An O atom (bonded to C and Si, and to Cu of the surface; one of 2 alike) of intact adsorbed Si(OMe)4 on adsorbate-free Cu (111) facet (surface concentration Γ = 1.14 nm⁻²) was studied in r²SCAN+rVV10, where its O–C bond length equals 1.44 angstrom, its O–Si bond length equals 1.64 angstrom, its O(adsorbate)-Cu(surface) bond distance equals 2.26 angstrom and its height relative to the topmost heavy atom of the surface before adsorption equals 2.3 angstrom.
An O atom (bonded to C, and to Hf of the surface) of intact adsorbed acetic acid on hydroxylated monoclinic HfO2(001), with 7.6 bridging OH per nm² (coverage 0.95 per nm²) was studied in r²SCAN+rVV10 (remark: at best metastable, as a reacted form is lower), where its O–C bond length equals 1.24 angstrom, its O(adsorbate)-Hf(surface) bond distance equals 2.29 angstrom and its height relative to the topmost heavy atom of the surface before adsorption equals 0.9 angstrom.
Within r²SCAN+rVV10, an O atom (in C5H7O2, which has no bond to the surface; bonded to C; accepting 3 H bonds from N; one of 2 alike) of reacted acetylacetone (enol) (split into C5H7O2 (with no bond to the surface) and H (on N)) on GaN(101̄0) with one NH₂ on each surface Ga atom and one H on each surface N atom (surface concentration Γ = 1.01 nm⁻²) (remark: other products may be lower) is found to have an O–C bond length of 1.26 angstrom, a shortest accepted hydrogen-bond distance r(H···A) with N as donor of 2.12 angstrom and a height relative to the topmost heavy atom of the surface before adsorption of 0.6 angstrom.
An O atom (bonded to C, and to Ti of the surface) of intact adsorbed EtCOOH on hydroxylated anatase TiO2(001), with 4.7 terminal OH per nm² (coverage 0.78 per nm²) was studied in r²SCAN+rVV10 (remark: the real surface's full reconstruction is left out), where its O–C bond length equals 1.26 angstrom, its O(adsorbate)-Ti(surface) bond distance equals 2.01 angstrom and its height relative to the topmost heavy atom of the surface before adsorption equals 0.4 angstrom.
An O atom (in C2H3O2; bonded to C, and to Zn of the surface; one of 2 alike) of reacted acetic acid (split into C2H3O2 (on Zn) and H (on O)) on bare wurtzite ZnO(10-10) (coverage 0.75 per nm²) was studied in r²SCAN+rVV10 (remark: other products may be lower), where its O–C bond length equals 1.26 angstrom, its O(adsorbate)-Zn(surface) bond distance equals 1.96 angstrom and its height relative to the topmost heavy atom of the surface before adsorption equals 1.8 angstrom.
An O atom (in C5H7O2; bonded to C, and to Al of the surface; one of 2 alike) of the adsorbed product of the step Cu(acac)2 → Cu(acac)* + acac* on adsorbate-free Al (111) facet (surface concentration Γ = 0.91 nm⁻²) was studied in r²SCAN+rVV10 (remark: the product may have lower forms), where its O–C bond length equals 1.28 angstrom, its O(adsorbate)-Al(surface) bond distance equals 1.83 angstrom and its height relative to the topmost heavy atom of the surface before adsorption equals 2.1 angstrom.
Sc on Si's site next to interstitial O in 4H-SiC (space group P63mc) (4H polytype, charge +1, C1 but nearly Cs symmetry) was studied in HSE06 at r²SCAN's lattice (remark: the ground state's spin is unsure), where its O–C bond length at the defect equals 1.361 angstrom.
Within r²SCAN+rVV10, an O atom (bonded to C, and to Zr of the surface) of intact adsorbed benzaldehyde on OH-terminated m-ZrO₂(1̄11) (4.5 bridging OH nm⁻²) (surface concentration Γ = 0.75 nm⁻²) (remark: a bond of the surface opens) is found to have an O–C bond length of 1.33 angstrom, an O(adsorbate)-Zr(surface) bond distance of 2.08 angstrom and a height relative to the topmost heavy atom of the surface before adsorption of 0.8 angstrom.
An O atom (in CHO2; bonded to C, and to Sn of the surface; one of 2 alike) of reacted HCOOH (split into CHO2 (on Sn) and H (on O)) on bare rutile SnO2(110) (coverage 0.78 per nm²) was studied in r²SCAN+rVV10 (remark: other products may be lower), where its O–C bond length equals 1.26 angstrom, its O(adsorbate)-Sn(surface) bond distance equals 2.14 angstrom and its height relative to the topmost heavy atom of the surface before adsorption equals 0.6 angstrom.
An O atom (in C5H7O2; bonded to C, and to 2 Y of the surface) of reacted acetylacetone (enol) (split into C5H7O2 (on Y) and H (on O)) on C-type (bixbyite) Y₂O₃(111) without adsorbates (surface concentration Γ = 0.52 nm⁻²) was studied in r²SCAN+rVV10 (remark: other products may be lower), where its O–C bond length equals 1.28 angstrom, its shortest O–Y_surf bond distance equals 2.52 angstrom, its maximum O–Y bond distance to the substrate equals 2.57 angstrom and its height relative to the topmost heavy atom of the surface before adsorption equals 0.6 angstrom.